{"compound": "GaLaTe2", "space_group": "#11", "method": "HSEsol", "remark": "without LO-TO splitting", "highest zone-center phonon [cm⁻¹]": 193}
{"compound": "PbBa2TeO6", "space_group": "#12", "method": "HSE06 hybrid DFT", "remark": "without LO-TO splitting", "highest zone-center phonon [cm⁻¹]": 689}